DFT results

r²SCAN+rVV10 gives monoclinic RhF₄ (P2₁/c, no. 14) a vibrational Helmholtz free energy at 50 K of 60 meV atom⁻¹, a vibrational Helmholtz free energy at 100 K of 58 meV atom⁻¹, a vibrational Helmholtz free energy at 200 K of 47 meV atom⁻¹, a vibrational Helmholtz free energy at 298 K of 28 meV atom⁻¹, a vibrational Helmholtz free energy at 600 K of -68 meV atom⁻¹ and a vibrational Helmholtz free energy at 1000 K of -250 meV atom⁻¹.